Simulation summary

compound; space group; case; theory; remark; result
NaKS2O5; P2_1/m; -; r2SCAN; -; bulk elastic modulus 15 GPa
NbScO4; Cmc2_1; (001) plane strained biaxially by +0.8%; r2SCAN; -; lowest zone-center optical phonon frequency (negative if imaginary) 39.69 cm⁻¹
GaInTe; P3m1; +2% [0001] uniaxial strain; r2SCAN; -; "average DOS within approximately ±0.2 eV of the Fermi level 0.312 states/eV per atom; average band velocity magnitude at EF 8.521 10⁵ m/s; elastic strain energy 1.210 meV/atom; axial stress under uniaxial loading (tensile positive) 0.606 GPa"
ScLaYAg; P4mm; -; WC; doubtful: it includes the strain energy of another functional's geometry; formation energy per atom -0.12 eV/atom